First-principles data

CaZnAs (C2/m, monoclinic), (010) face, t_film = 4.2 Å by r²SCAN+rVV10 -> theoretical VBM–CBM gap 0.36 eV
LiMgInO3 (Imm2, orthorhombic), N_O center (site 3 of 3), 1 of 15 replaced by HSE06 hybrid DFT -> theoretical widest band gap in the vicinity of the Fermi level 2.483 eV, theoretical occupied-unoccupied gap 2.483 eV, net spin magnetisation per cell 1 Bohr magnetons, largest local magnetic moment (spin contribution) 0.564 Bohr magnetons